Calculated properties

We ran hybrid DFT (HSE06) on a Rh_Ir⁰ center in Ti₂IrRh₉ (P4/mmm, no. 123) (calculated in a cell of 48 atoms) and found that its mean density of states in a window of roughly ±0.4 eV centred on E_F is 0.587 states/eV per atom.

When a Zr_Ce center in CeCoGe₃ (I4mm, no. 107) (1 out of 5) is calculated with r²SCAN+SOC, the mean density of states in a window of roughly ±0.4 eV centred on E_F is 1.414 states/eV per atom.

As measured, bulk Cu0.75Ni0.25 (alloy, Fm-3m) has a band gap of 0 eV (metallic, no gap). We ran DFT (PBEsol) on a (100)-oriented NiCu₃ surface (I4/mmm, no. 139) (7.1 Å slab) and found that its calculated VBM–CBM gap is 0.00 eV.

We ran DFT (r2SCAN) on an As_O center (site 2 of 3) in WPO₅ (C2/c, no. 15) (1 out of 20) and found that its substitution energy is 5.06 eV.